* Ag2MgO2 (P-3m1): r2SCAN (remark: the magnetic order is undecided) magnetization M 0.17 μB/atom